Simulation summary

crystal; symmetry; case; functional; remark; theoretical band gap [eV]; expt.
AlGaSrTe2S2; Pnc2; -; optB88-vdW; -; 1.73; -
Al2BAs3; P3m1; at 3 GPa; HSE06; -; 1.34; -
ZnAgSr; P4/nmm; -; r²SCAN+rVV10; -; 0.00; -
Nb4Ta3; I4/mmm; -0.8% biaxial strain in the (001) plane; HISS+SOC; -; 0.00; -
marcasite-type RuTe2; Pnnm; -; HSE06; -; 1.15; RuTe2 (phase not stated): band gap 0.25 eV
ZnHg2SSe2; Imm2; -; r2SCAN; doubtful: the gap is so narrow that the bands may be crossed or inverted; 0.08; -
PdFe4V; F-43m; on the lattice of NbFe4Pd; r2SCAN; doubtful; 0.00; -
AgCu3K2Cs2; Pmm2; -; HSE06; -; 0.00; -